With r²SCAN+D3(BJ), we obtain for Se substituting for S (site 1 of 4) in Hf2ZrNbS8 (space group P-3m1) (1 in 24) a near-Fermi-level density of states (DOS, window half-width ≈ 0.4 eV) of 0.218 states/eV per atom. Calculations on orthorhombic iron dinitride (FeN₂) (space group Pnnm) with r²SCAN yield an average volume per atom of 7.5 A^3/atom. With PBEsol, we obtain for IrCo5 (space group Cm) a minimum optical phonon frequency ω_min at the Γ point (imaginary modes negative) of 124.8 1/cm. With MS1, we obtain for Ga2AlB2P5 (space group Cm) an electron effective mass m* of 0.35 mₑ. With r²SCAN, we obtain for orthorhombic Li₂S₄TaV (space group Amm2) a lattice constant a of 12.75 Å, a lattice parameter b of 3.303 Å, a c of 5.718 Å, a density of 5.158 g cm⁻³, an avg. NN distance r_NN of 2.459 Å and an average distance from Ta to its 6 nearest neighbors of 2.482 Å. With r²SCAN, we obtain for HfCo4As2 (space group P42/mnm) a net spin moment of 0.85 μB/atom. With rVV10, we obtain for a sheet of WMo4S10 (space group Cm) (1 layer) an ionization potential of 6.03 eV. With r²SCAN+SOC, we obtain for monoclinic LaMg₂Pt₂ (space group P2/m) a near-Fermi-level density of states (DOS, window half-width ≈ 0.4 eV) of 0.501 states/eV per atom. With r²SCAN, we obtain for monoclinic NiRhY₄ (space group C2/c) a formation energy per atom of -0.43 eV atom⁻¹. Calculations on a neutral Al vacancy (next to 4 As) in orthorhombic ordered Ga₀.₅Al₀.₅P₀.₂₅As₀.₇₅ (space group Amm2) (32-atom host supercell, chemical potentials taken from the elemental phases) with MACE-MPA-0 (machine-learned potential) yield a defect formation energy of 3.11 eV. With HSE06, we obtain for Al substituting for Ga in Mg14InGa (space group P4/mmm) (1 in 4) an energy of substitution of 0.31 eV. Calculations on the (001) surface of monoclinic AgBS₂ (space group P2₁) (14.2 Å thick film) with PET-OMat-S (machine-learned potential) yield a surface energy per unit area of 0.21 J/m². With TM, we obtain for neutral interstitial H in trigonal C₃Si₂W (space group P3m1) (24-atom host supercell, chemical potentials taken from the elemental phases) a defect formation energy of 0.00 eV. Calculations on the (010) surface of monoclinic GeNiY₂ (space group P2₁/m) (8.2 Å thick film) with r²SCAN yield a work function Φ of 3.25 eV. With PBEsol, we obtain for a Pb-for-Bi substitution in rhombohedral BiF₆Mo (space group R-3) (substitution level 1/4) an energy of substitution of -0.83 eV. Calculations on CaTi2O4 (space group Cmcm) with PBEsol+DMFT yield a maximum PM-phase persistent d-shell moment of 0.232 Bohr magnetons and a max. instantaneous d moment of 1.335 Bohr magnetons.